First-principles data

We ran r²SCAN+rVV10 on rescaled rev-vdW-DF2 geometries on C54-TiSi₂(131), Si/Ti termination, with F in a subsurface interstitial site (axes a < b < c, the most weakly bound atom of an adsorbed layer of 9.5 F atoms/nm² (7 per cell), with the others left on the surface, most stable site 2.15 to 4.3 Å deep) (remark: the same calculation in rev-vdW-DF2 missed its lab check on pure metals; metastable, as a structure with a displaced host atom lies lower; reference state: metastable, as a structure with a displaced host atom lies lower) and found that its relative energy vs. surface F is 3.41 eV.
When atomic fluorine incorporated interstitially just below the Al-terminated (100) facet of RuAl (least tightly bound of 7 adsorbed F per cell (9.8 per nm²), incorporated at its most favorable site up to 2.15 Å into the slab, with the others kept on the surface) is calculated with BEEF-vdW on rescaled rev-vdW-DF2 geometries (remark: the same calculation in rev-vdW-DF2 missed its lab check on pure metals), the relative energy vs. surface F is 2.46 eV.